First-principles data

YFe4As2 [P42/mnm] | r2SCAN | Y local moment -0.14 μ_B | Fe local moment 2.79 μ_B
Ca2 Pd1 Sb1 [P21/m, #11] | r²SCAN+rVV10 | Sb local moment 0.03 μ_B
TiV2Ir5 [Pbam] | r2SCAN | Ti local moment 0.10 μ_B | V local moment 0.51 μ_B
Cl4 K2 Np1 O2 [C2/m, #12] | r²SCAN+U | Np local moment 0.81 μ_B | O local moment -0.04 μ_B
Au2 K2 Np1 Te4 [C2/m, #12] | r²SCAN+rVV10 | Np local moment 3.61 μ_B
cubic double perovskite Ba2MgOsO6 | r2SCAN | Os local moment 0.89 μ_B | O local moment 0.08 μ_B
cobalt digermanide [Pnnm, #58] | r2SCAN | Co local moment 0.99 μ_B
FeNi5Cu2 [I4/mmm] | r2SCAN | Fe local moment 3.13 μ_B
C32H28N4NiO8 [P-1, #2] | r²SCAN+rVV10 | Ni local moment 1.65 μ_B
Pd6 Ti5 Zr1 [Cmmm, #65] | r2SCAN | Zr local moment -0.19 μ_B
Fe5 Ni1 Pt4 [Pmmm, #47] | r2SCAN | Ni local moment 0.85 μ_B
Cs2 F12 Pu1 V3 [C2/m, #12] | r²SCAN+U | Pu local moment 4.40 μ_B
Co2 Fe1 Gd2 [Immm, #71] | r2SCAN | Gd local moment 7.42 μ_B | Fe local moment -2.76 μ_B | Co local moment -1.52 μ_B
Br6 Cs2 Cu2 K1 [C2/m, #12] | r²SCAN+rVV10 | Cu local moment 0.30 μ_B
Y2FeO5 [Pnma] | r²SCAN+U | Fe local moment 3.28 μ_B
Co1 F6 Sb1 Tl1 [P3, #143] | r²SCAN+U | Co local moment 2.61 μ_B
Fe4 Ta1 [I4/m, #87] | r2SCAN | Ta local moment -0.60 μ_B | Fe local moment 2.51 μ_B
Cu1 Na1 Pu1 S3 [Cmcm, #63] | r2SCAN | Cu local moment -0.11 μ_B | Pu local moment 4.12 μ_B
Ba8 Ir1 Sr6 [R-3, #148] | r2SCAN | Sr local moment 0.03 μ_B | Ir local moment 0.04 μ_B
Cs1 I6 In2 Np1 [R3, #146] | r²SCAN+rVV10 | Np local moment 3.85 μ_B
O8 S2 Tl1 V1 [R-3, #148] | r²SCAN+U | V local moment 1.58 μ_B
Cs4La3NpS8 [R-3m] | r²SCAN+rVV10 | Np local moment 3.66 μ_B
F4 Li2 O1 V1 [Cc, #9] | r²SCAN+U | V local moment 0.74 μ_B | O local moment -0.10 μ_B
As1 I2 Pu2 [P-3m1, #164] | r²SCAN+rVV10 | Pu local moment 5.01 μ_B | As local moment -0.14 μ_B | I local moment -0.04 μ_B